Simulation summary

crystal	case	functional	result
gaseous GaHBr2	name: dibromohydridogallium	ωB97M-V//ωB97X-D3(BJ)	Ga 4p character of the excess-electron orbital in the relaxed anion 36 %; Ga 4s character of the excess-electron orbital in the relaxed anion 25 %; Br 4p character of the excess-electron orbital in the relaxed anion 22 %; H 1s character of the excess-electron orbital in the relaxed anion 9 %; proportion of the added electron's orbital lying outside the occupied shells of the free atoms at the optimized anion geometry 7 %; rms radius of the added electron's orbital at the anion equilibrium geometry 2.1 Å
gaseous GaH(OH)2	name: hydridodihydroxogallium	ωB97M-V//ωB97X-D3(BJ)	Ga 4p character of the excess-electron orbital in the relaxed anion 44 %; Ga 4s character of the excess-electron orbital in the relaxed anion 22 %; O 2p character of the excess-electron orbital in the relaxed anion 15 %; H 1s character of the excess-electron orbital in the relaxed anion 9 %; proportion of the added electron's orbital lying outside the occupied shells of the free atoms at the optimized anion geometry 10 %; rms radius of the added electron's orbital at the anion equilibrium geometry 2.1 Å
gaseous Ga(vinyl)2	name: divinylgallium	ωB97M-V//ωB97X-D3(BJ)	Ga 4p character of the excess-electron orbital in the relaxed anion 39 %; Ga 4s character of the excess-electron orbital in the relaxed anion 32 %; C 2p character of the excess-electron orbital in the relaxed anion 13 %; H 1s character of the excess-electron orbital in the relaxed anion 6 %; C 2s character of the excess-electron orbital in the relaxed anion 5 %; proportion of the added electron's orbital lying outside the occupied shells of the free atoms at the optimized anion geometry 5 %
gaseous GaMe2(OiPr)	name: isopropoxodimethylgallium	ωB97M-V//ωB97X-D3(BJ)	Ga 4p character of the excess-electron orbital in the relaxed anion 45 %; Ga 4s character of the excess-electron orbital in the relaxed anion 19 %; C 2p character of the excess-electron orbital in the relaxed anion 9 %; H 1s character of the excess-electron orbital in the relaxed anion 7 %; O 2p character of the excess-electron orbital in the relaxed anion 5 %; C 2s character of the excess-electron orbital in the relaxed anion 4 %